{"compound": "C2H14N2O6P2", "space_group": "P21/c", "method": "r2SCAN + spin-orbit coupling", "valence spin splitting [meV]": 0.00, "valence spin splitting coefficient α [eV Å]": 0.00, "conduction spin splitting [meV]": 0.00, "conduction spin splitting coefficient α [eV Å]": 0.00}
{"compound": "Hf4C2As", "space_group": "Cmcm", "method": "r2SCAN", "permittivity at 633 nm (ε1)": 0.82, "permittivity at 633 nm (ε2)": 15}
{"compound": "rhombohedral lithium lead fluoride LiPbF3", "space_group": "R3c, No. 161", "method": "r2SCAN", "elastic constant (C11) [GPa]": 87.6, "elastic constant (C12) [GPa]": 30.1, "elastic constant (C13) [GPa]": 19.4, "elastic constant (C33) [GPa]": 69.2, "elastic constant (C44) [GPa]": 23.9, "elastic constant (C14) [GPa]": 7.2}
{"compound": "Ti5Ge3", "space_group": "P63/mcm", "method": "r2SCAN", "bulk modulus [GPa]": 139}
{"compound": "hexagonal intermetallic Eu2Mg17", "space_group": "P63/mmc, No. 194", "method": "r2SCAN", "magnetisation [T]": 0.006, "spin polarisation at Fermi level [%]": 9}
{"compound": "orthorhombic intermetallic Au4Bi", "space_group": "Imma, No. 74", "method": "r2SCAN", "electrons per atom (filled shells, Au 5d)": 9.7, "band centre from the Fermi level (filled shells, Au 5d) [eV]": -4.27, "electrons per atom (filled shells, Bi 6s)": 2.0, "band centre from the Fermi level (filled shells, Bi 6s) [eV]": -11.02, "electrons per atom (filled shells, Bi 6p)": 3.2, "band centre from the Fermi level (filled shells, Bi 6p) [eV]": -3.93}
{"compound": "Eu2CdAs2", "space_group": "Cmc21", "method": "r2SCAN+rVV10", "shear modulus [GPa]": 27.6, "Young's modulus [GPa]": 69.2, "Poisson ratio": 0.25, "density [g/cm³]": 7.06, "hydrostatic bulk modulus [GPa]": 44.0, "universal anisotropy index": 1.1}
{"compound": "rhombohedral intermetallic MgAu3Zn3", "space_group": "R-3, No. 148", "method": "r2SCAN", "states at Fermi level with spin-orbit coupling [per eV per atom]": 0.24}
{"compound": "rhombohedral scandium bismuth telluride Sc2BiTe", "space_group": "R3m, No. 160", "method": "r2SCAN+rVV10", "states at the Fermi level per eV per atom of its element (Sc 3d)": 0.83, "states at the Fermi level per eV per atom of its element (Bi 6s)": 0.002, "states at the Fermi level per eV per atom of its element (Bi 6p)": 0.043, "states at the Fermi level per eV per atom of its element (Te 5s)": 0.003, "states at the Fermi level per eV per atom of its element (Te 5p)": 0.036}
{"compound": "rhombohedral intermetallic Ca3NiCu8", "space_group": "R-3m, No. 166", "method": "r2SCAN", "interband ε2 (0.5 eV)": 93, "interband ε2 (0.75 eV)": 49, "interband ε2 (1 eV)": 35, "interband ε2 (1.25 eV)": 21, "interband ε2 (1.5 eV)": 15, "interband ε2 (2 eV)": 11}
{"compound": "α-BBO (B2BaO4)", "method": "r2SCAN", "electrons per atom (filled shells, Ba 5p)": 5.9, "band centre from the valence band top (filled shells, Ba 5p) [eV]": -9.95, "electrons per atom (filled shells, B 2p)": 1.1, "band centre from the valence band top (filled shells, B 2p) [eV]": -4.68, "electrons per atom (filled shells, O 2p)": 5.0, "band centre from the valence band top (filled shells, O 2p) [eV]": -2.64}
{"compound": "CaMg6Ni6", "space_group": "Immm", "method": "r2SCAN", "colour CIELAB (L*)": 79, "colour CIELAB (a*)": 7, "colour CIELAB (b*)": 6, "colour CIELAB (C*)": 9}